Simulation summary

compound  symmetry  system  method  result
SrInSn  P63mc  -  HSE06  near-Fermi-level density of states (DOS, window half-width ≈ 0.2 eV) 0.450 states/eV per atom
chalcostibite CuSbS2  Pnma  -1.6% uniaxial strain along [010]  HSE06  first-shell Cu bond distance (max.) 2.330 Å; average transverse strain 0.466 %
TiRh5  Cmmm  -  r2SCAN  ΔEf -0.44 eV atom⁻¹
NaICl2  P63/mmc  -  PBEsol  electron band mass 0.56 m_0